- α-cristobalite SiO2(101) with 4.9 Si-H per nm², reacted atomic O (turned into OH (with H from the slab, on Si)), θ = 0.61 nm⁻²: r2SCAN on r2SCAN+rVV10 geometries (remark: other products may be lower) change in vacuum level on adsorption (after minus before) -0.15 eV
- Si(111) slab with every first-layer Si singly terminated by Cl, reacted AlMe3 (split into C2H6AlCl (with Cl from the slab, with no bond to the surface) and CH3 (on Si)), θ = 0.87 nm⁻²: r2SCAN on r2SCAN+rVV10 geometries (remark: other products may be lower) change in vacuum level on adsorption (after minus before) -0.04 eV